AlNb2 (P63/mmc), neutral Al vacancy, 36-atom cell, Nb-rich by PBEsol => defect formation energy 1.16 eV
Mg2Hg (Pnma, No. 62), neutral interstitial Hg (Hg_i), 24-atom supercell, Mg-rich conditions by PET-OMat-S (machine-learned potential) => defect formation energy 1.92 eV
dihafnium silicide (I4/mcm, No. 140), neutral vacancy on the Si sublattice (VSi), 24-atom supercell, Si-rich conditions by LDA => defect formation energy 3.86 eV
ScCu2InO4 (P-3m1, No. 164), neutral In-on-Sc antisite defect (InSc), relative to the pure elements, supercell of 32 atoms by PBEsol => defect formation energy 5.27 eV